Computed values

FeCo$_3$Pd (space group #2), P$\bar{1}$ configuration, 62% heteroatomic pairs by HSE12 => DOS near E$_F$ (about ±0.4 eV) 0.230 states/eV per atom, spin polarisation in the vicinity of the Fermi level -16.91 %, maximum local spin moment 3.354 μB
Nb$_{11}$Ta (space group #65), pressure: 6 GPa by HSE06 => DOS near E$_F$ (about ±0.4 eV) 1.157 states/eV per atom
ordered Mg$_6$ZnIn$_{1.5}$Ga$_{0.5}$ (space group #174), +3% (10$\bar{1}$0) biaxial strain by PBEsol => DOS near E$_F$ (about ±0.4 eV) 0.402 states/eV per atom, strain energy per atom 8.714 meV per atom, average of the two in-plane principal stresses (tension taken as positive) 1.993 GPa
Ti3VC2P2 (space group P-6m2), P-6m2 order with 15% unlike pairs by TM => DOS near E$_F$ (about ±0.4 eV) 0.435 states/eV per atom
HfZrVS6 (space group Cm), spins alternating (110) planes by rVV10 => DOS near E$_F$ (about ±0.4 eV) 0.453 states/eV per atom, maximum local spin moment 0.900 μB, ΔE with respect to the FM-initialized state 35.96 meV per V atom
TaRuCu$_3$Pt (space group #8), Cm configuration, 33% heteroatomic pairs by HISS => DOS near E$_F$ (about ±0.4 eV) 0.415 states/eV per atom
Ta$_2$NbWCo$_8$ (space group #115) by r2SCAN => DOS near E$_F$ (about ±0.4 eV) 1.430 states/eV per atom
Pt5SSe8Te (space group P3m1), +2% biaxial strain in the (0001) plane by MN12-SX => DOS near E$_F$ (about ±0.4 eV) 0.225 states/eV per atom
UAu$_2$Sn (space group #166) by r2SCAN => DOS near E$_F$ (about ±0.4 eV) 1.028 states/eV per atom, maximum local spin moment 2.552 μB
Ag$_8$CuSn$_3$ (space group #156) by r2SCAN (remark: doubtful) => DOS near E$_F$ (about ±0.4 eV) 0.347 states/eV per atom
Hf$_2$NbGeO$_8$ (space group #65) by PBEsol (remark: doubtful: a missing or small moment may come from starting with too little spin, or none) => DOS near E$_F$ (about ±0.4 eV) 0.122 states/eV per atom
Sc$_3$Sb$_2$Te (space group #194) by TM => DOS near E$_F$ (about ±0.4 eV) 0.415 states/eV per atom
Sc$_4$CoRu$_3$C$_8$ (space group #121) by HSE06 => DOS near E$_F$ (about ±0.4 eV) 0.331 states/eV per atom
Nb4Se3S5 (space group Cm), Cm order with 50% unlike pairs by OFR2 => DOS near E$_F$ (about ±0.4 eV) 0.544 states/eV per atom
C$_{18}$H$_{10}$F$_2$N$_2$O$_4$ (space group #2) by vdW-DF3-opt1 => DOS near E$_F$ (about ±0.4 eV) 0.084 states/eV per atom
Ga3B2SbN3As3 (space group P31m), at 3 GPa by PBEsol => DOS near E$_F$ (about ±0.4 eV) 0.200 states/eV per atom
MoWSi4 (space group P4/nmm), -1% biaxial strain in the (001) plane by HSE06 => DOS near E$_F$ (about ±0.4 eV) 0.053 states/eV per atom
MnRh2WO8 (space group P2/m) by PBEsol (remark: doubtful: it relaxed to a cell whose proportions differ from the given one's by over 8%) => DOS near E$_F$ (about ±0.4 eV) 0.451 states/eV per atom, spin polarisation in the vicinity of the Fermi level 13.35 %, maximum local spin moment 2.522 μB
Nb$_2$MoReSe$_8$ (space group #156), -3% (0001) biaxial strain by MN12-SX => DOS near E$_F$ (about ±0.4 eV) 0.409 states/eV per atom
ordered CrTeBr$_{0.5}$I$_{0.5}$ (space group #25), NM calculation by r2SCAN+rVV10 => DOS near E$_F$ (about ±0.4 eV) 1.454 states/eV per atom, total energy with respect to the ferromagnetically initialized calculation 2209 meV per Cr atom
NbGeC2 (space group P3m1) by LDA => DOS near E$_F$ (about ±0.4 eV) 0.330 states/eV per atom
Lu$_3$ZrRu$_4$ (space group #12) by BLYP => DOS near E$_F$ (about ±0.4 eV) 0.735 states/eV per atom
PbSi$_7$C$_3$Ge$_5$ (space group #160), pressure: 4 GPa by OFR2 => DOS near E$_F$ (about ±0.4 eV) 0.113 states/eV per atom
MgAgZn$_2$Se$_4$ (space group #42) by optPBE-vdW => DOS near E$_F$ (about ±0.4 eV) 0.509 states/eV per atom
C10H12Cl2AgN4O2 (space group P-1), at p = 3 GPa by HSE06+D3(BJ) (remark: doubtful: the average over energy may be far from the value at the Fermi level itself, and can even change the other way) => DOS near E$_F$ (about ±0.4 eV) 0.075 states/eV per atom
Pd8CuNiIn6 (space group I4/mmm) by r2SCAN => DOS near E$_F$ (about ±0.4 eV) 0.462 states/eV per atom
Cu2CdSnSe4 (space group Pmm2) by PBEsol => DOS near E$_F$ (about ±0.4 eV) 0.183 states/eV per atom, total energy with respect to the I$\bar{4}$2m-ordered phase 27.32 meV per atom
Ga6IrTeSe (space group P-6) by LDA (remark: doubtful) => DOS near E$_F$ (about ±0.4 eV) 0.332 states/eV per atom
ordered In$_{1.25}$Al$_{0.75}$NAs (space group #160) by WC => DOS near E$_F$ (about ±0.4 eV) 0.076 states/eV per atom
Au3NiSn3 (space group R-3) by r2SCAN => DOS near E$_F$ (about ±0.4 eV) 0.438 states/eV per atom
SrCa$_2$Cu$_9$ (space group #166), (0001) in-plane biaxial strain of -3%, no out-of-plane cell relaxation by WC => DOS near E$_F$ (about ±0.4 eV) 0.441 states/eV per atom
IrSn (space group #63) by SCAN => DOS near E$_F$ (about ±0.4 eV) 0.421 states/eV per atom